manganese-doped ZrO2 in the polar Pca2_1 phase, Mn on 3.12% of cation sites with compensating V_O on 1.56% of O sites, zero pressure, one Zr31MnO63 SQS
functional: DFT-LDA
remark: not checked against measurements
direction-averaged optical permittivity: 5.53

amorphous InGaZnO4, O atom (neighbours Zn at 2.07 Å (which has 4 O), In at 2.20 Å (5 O), In at 2.29 Å (5 O), In at 2.36 Å (5 O); 2.4 Å from the defect) at an O vacancy holding one H (charge -1; as H on metal; the missing O was bonded to 3 In; nearest metals In at 1.9 Å, In at 2.0 Å, In at 2.2 Å, Zn at 3.0 Å and In at 3.1 Å)
functional: r2SCAN ΔSCF
remark: not checked against measurements; a learned potential made the glass; it may ionize in a larger cell; metals trap two of the electrons, and in HSE06 such forms are almost never as stable as charge +1; without the cell's charged background, about 0.2 eV higher per unit of positive charge
O 1s XPS binding energy shift vs. the mean over O atoms in the defect-free film: -0.66 eV

a-HfO2 (6.7 OH/nm²), reaction O-H* + Hf(NMe2)4 → O-Hf(NMe2)3* + HNMe2 (Hf(NMe2)4 = tetrakis(dimethylamido)hafnium) at a full inhibitor layer of iodoethane (bound by EtI → C2H5* + I*; 1.7 per nm²), less one molecule per cell,, in-plane cell area 1.19 nm²
functional: HSE06-D3(BJ)//r2SCAN+rVV10
remark: not checked against measurements; one patch of a glass that a learned potential made; other bonds change too
TS energy relative to separated reactants: -1.24 eV
transition-state energy relative to the adsorbed state: 0.48 eV
increase in TS energy caused by the inhibitor, relative to the uninhibited surface, each at its best site: 0.81 eV
reaction energy with the products still adsorbed, referenced to the separated reactants: -2.45 eV
ΔE, separated reactants → separated products: -1.66 eV

a-InGaO (In:Ga = 1:2), O atom (bonded to 1 In and 2 Ga at 1.87 to 2.14 Å), defect-free, melt-quenched sample 2
functional: LAK on r2SCAN geometries
remark: such values missed their lab check; a learned potential made the glass
¹⁷O quadrupole coupling C_Q (eQV_zz/h): 5.01 MHz

corundum (Al2O3), H at an interstitial site, ground-state structure at each charge state q
functional: HSE06 hybrid DFT
remark: not checked against measurements
lowest eigenvalue of the elastic dipole tensor in charge state +1, with the Fermi level at the VBM (positive for lattice expansion): -0.8 eV
elastic dipole P_mid (intermediate eigenvalue, positive for outward expansion of the crystal), charge +1, EF = VBM: 3.5 eV
largest principal elastic dipole component, q = +1, Fermi level referenced to and set at the VBM (positive sign for lattice dilation): 11.8 eV

Al-doped rutile TiO2 with 2 Al replacing Ti and 1 O vacancy per 16 formula units, lowest arrangement found, (101) film strained 50% of the way to the lattice of IrO2, space group Cm
functional: r2SCAN+rVV10
remark: not checked against measurements; the rutile cell can't hold a distortion that may lower it; functionals give different space groups; for one orientation of the dopants
normalised weight w_O at the valence band edge: 0.98
Ti character of the CBM: 0.95
O character of the CBM: 0.05

Si0.5Ge0.5(100)-(2×1), with one H on each dimer atom, surface Si atom (bonded to 3 Ge, and to O of the adsorbate; level with the adsorbate-free surface's top heavy atom) beside reacted acetone (turned into C3H7O (with H from the slab, on Si)), coverage 0.82 per nm²
functional: PBEsol ΔSCF on r2SCAN+rVV10 geometries
remark: one random arrangement of the alloy; other products may be lower
Si 2p3/2 XPS binding energy referred to the vacuum level of the surface before adsorption and calibrated to a single measured peak: 104.78 eV
ΔBE(Si 2p3/2) vs. the substrate peak: 0.69 eV

gas-phase reaction HfF4(OH2) → HfF4 + H2O
functional: PBE0-D3(BJ)
remark: not checked against measurements
bond strength as the dissociation enthalpy at T = 298 K: 67.1 kJ mol⁻¹
reaction entropy ΔSr (298 K, 1 bar): 118 J/(mol K)

Zr(NMe2)4 adsorbed on bare Ru(0001), intact molecule, surface coverage 0.99 nm^-2
functional: rev-vdW-DF2
shortest interfacial Zr-Ru bond, adsorbate Zr to substrate Ru: 2.87 angstrom

cubic Y2O3, Y-site Sb, charge 0, on the Y site with 6 O at 2.28 Å, atom: Sb with 6 O at 2.14 to 2.52 Å, part of the defect
functional: r2SCAN ΔSCF
remark: such values missed their lab check, which had only other elements
Sb 3d XPS chemical shift vs. Sb on the Y site (q = +2): -1.51 eV
initial-state component of the Sb 3d XPS chemical shift, referenced to antimony substituting for yttrium in the +2 charge state: -1.49 eV
final-state component of the Sb 3d CLS (vs. Sb_Y with q = +2): -0.02 eV

O vacancy with added H near the amorphous Al2O3/amorphous InGaZnO4 interface, at a depth of 0.7 Å in amorphous InGaZnO4 from interface 2
functional: HSE06 hybrid DFT
remark: one site in one model
total spin magnetization in charge state +1: 0.00 Bohr magnetons
shortest bond length of the H atom, to Al, charge state +1: 1.672 angstrom
intrinsic atomic orbital charge, H atom, q = +1: -0.24 e

amorphous 4:2:3 indium-gallium-zinc oxide, O atom (neighbours In at 2.05 Å (which has 4 O), In at 2.07 Å (6 O), In at 2.10 Å (5 O); 2.6 Å from the defect) at an O vacancy (charge 0; the missing O was bonded to 1 In, 1 Ga and 1 Zn; nearest metals Ga at 1.5 Å, Zn at 1.6 Å, In at 2.1 Å, In at 3.2 Å and In at 3.4 Å)
functional: LAK ΔSCF on r2SCAN geometries
remark: not checked against measurements; a learned potential made the glass
O 1s XPS binding energy shift vs. the mean over O atoms in the defect-free film: -0.06 eV

a-InZnO (In:Zn = 1:2), In atom (bonded to 6 O; 3.98 Å from the defect) at an O vacancy holding two H (charge 0; as two H on metals; the missing O was bonded to 2 In and 2 Zn; nearest metals Zn at 1.9 Å, In at 2.1 Å, In at 2.2 Å, Zn at 3.0 Å and Zn at 3.3 Å)
functional: LAK on r2SCAN geometries
remark: such values missed their lab check, which had only other elements; a learned potential made the glass
quadrupole coupling constant C_Q of ¹¹⁵In: -56 MHz

gaseous Hf(NEtMe)3, name: tris(ethylmethylamido)hafnium
functional: r2SCAN-D4//ωB97X-D3(BJ)
remark: not checked against measurements; more diffuse functions might bind the anion more
electron affinity E(optimized neutral) − E(optimized anion): 0.03 eV
VDE of the anion: 0.12 eV

V_O near the interface of amorphous HfO2 deposited on monolayer WS2, 4.2 Å from interface 1 in a-HfO2, coordinated by 3 Hf
functional: HISS
remark: one site in one model; a lower structure may be missing; the same calculation in HSE06 missed its lab check
effective electron correlation energy, U_eff, of the defect in charge state +1: -0.01 eV

cubic diamond (C), substitutional Ti, uncharged
functional: HSE06 (partly with r2SCAN force constants) + T-matrix and Boltzmann transport
remark: the same calculation in r2SCAN missed its lab check; from a small supercell, whose images affect the defect strongly
lattice thermal conductivity (LTC) with 1 × 10^17 defects/cm^3 at room temperature: 2590 W/m·K
300 K lattice thermal conductivity at a defect density of 1E18 cm-3: 2390 W/m·K
κ_lat(300 K) at a defect concentration of 1×10¹⁹ cm⁻³: 1580 W/m·K
κL at room temperature with 1 × 10²⁰ defects/cm³: 614 W/m·K